Calculated properties

low quartz (silicon(IV) oxide), (Sn_Si–H_i) defect complex, in the q = +1 charge state
functional: DFT (r2SCAN)
O Bader charge (one atom, 3.2 Å from the defect center): -1.61 e
Si Bader charge (one atom, 3.2 Å from the defect center): 3.22 e
O Bader charge (one atom, 3.4 Å from the defect center): -1.62 e
average partial charge from Bader analysis of 2 oxygen atoms 3.5 Å away from the defect center: -1.61 e
O Bader charge (one atom, 3.7 Å from the defect center): -1.62 e
average partial charge from Bader analysis of 2 silicon atoms 3.9 Å away from the defect center: 3.23 e